With one-shot HSE06 on r2SCAN+rVV10 orbitals and geometries, we obtain for a vacuum-separated ZrO2 (111) slab containing 6 cation layers and constructed from the monoclinic structure (space group P21/c) (no adsorbates, 1 Al substituting for Zr and 1 H_i per 49 Å² supercell, dopants in the second cation plane) (remark: the same calculation in r2SCAN+rVV10 missed its lab check) an energy of segregation from the centre of the film (negative if exothermic) of -0.296 eV per Al.